At the rev-vdW-DF2 level, the band of the N-C stretch of CH3 bonded to N (mixed with the N-C stretch of CH2 bonded to C and N; skeletal bend at Hf bonded to three N and O; the higher in wavenumber of 2 such; 2 modes per cell) at the reacting site after the step O-H* + Hf(NEtMe)4 → O-Hf(NEtMe)3* + HNEtMe on Si(100)-(2×1):H,OH (one of each per dimer, OH at the same end of every dimer in a row) (A_cell = 1.2 nm²) (remark: the product may have lower forms) shows a harmonic freq. (intensity-weighted avg.) of 1136 cm^-1. According to r²SCAN+rVV10, the band of the torsion of OH bonded to Si (one mode per cell) at the reacting site after the step O-H* + Mo(NtBu)2(NMe2)2 → O-Mo(NtBu)2(NMe2)* + HNMe2 on α-cristobalite SiO2(101) with 4.9 single silanols per nm² (1.6 nm² cell) (remark: such values missed their lab check in r2SCAN+rVV10; the product may have lower forms) has a vibrational frequency in the harmonic approximation of 863 cm^-1 and a harmonic frequency ω of the deuterated analog (D for H) of 620 cm^-1. According to HSE06 at r²SCAN's lattice, a complex of a H interstitial defect and N at the O position in HfO₂ (hafnium oxide) (Pca2₁) (charge -2, at a 4-fold site of O, C1 symmetry, local vibrational mode: the 3rd highest of 3) has a vibrational frequency in the harmonic approximation of 1115 cm^-1. At the DFT-PBEsol level, the band of the symmetric C-H stretch of CH3 bonded to N (one mode per cell) at the reacting site after the step N-H* + SiMe2(NMe2)2 → N-SiMe(NMe2)2* + CH4 on β-Si₃N₄(0001) with NH₂ and NH coverages of 6.0 and 6.0 nm⁻² (A_cell = 1.5 nm²) (remark: such values missed their lab check in r2SCAN+rVV10; the product may have lower forms) shows a vibrational frequency in the harmonic approximation of 2861 cm^-1.